r2SCAN run on ordered Sr₀.₅Ca₀.₅Mg₃ (Amm2) finished: average Bader charge of Sr = 1.15 e, average Bader charge of Ca = 1.25 e, average Bader charge of Mg = -0.40 e
r2SCAN run on La5YSn3 (P63/mcm) finished: La 5d electron count per atom (filled states) = 2.2, occupied La 5d band center relative to the Fermi level = -1.51 eV, La 4f electron count per atom (filled states) = 0.1, occupied La 4f band center relative to the Fermi level = -1.07 eV, Y 4d electron count per atom (filled states) = 1.9, occupied Y 4d band center relative to the Fermi level = -1.27 eV